First-principles data

According to DFT (r2SCAN), a (110)-oriented surface of Ag6Ge4Si6P12S (I-43m) (remark: may be polar) has a surface energy per unit area of 0.85 J/m².